Calculated properties

We ran r2SCAN+rVV10 on Re$_6$AlGe (Pm$\bar{3}$, no. 200) and found that its volume is 14.5 Å³ per atom.